Simulation summary

Formula  Space group  Theory  Result
monoclinic Cd₅SSe₂Te₂  No. 8  r2SCAN  CBM effective mass 0.10 mₑ
monoclinic CoRu₃Ni₄Si₄  No. 6  PBEsol  density of states within about 0.4 eV of the Fermi energy 0.818 states/eV per atom; G_VRH 93.21 GPa; Young's modulus (Voigt–Reuss–Hill average) 249.0 GPa; maximum zone-centre vibrational frequency of the computational cell 428.3 cm^-1; ΔH_mix relative to CoNiSi (Pnma) and RuNiSi (Pnma) 15.72 meV atom⁻¹; Poisson's ratio (Voigt–Reuss–Hill average) 0.336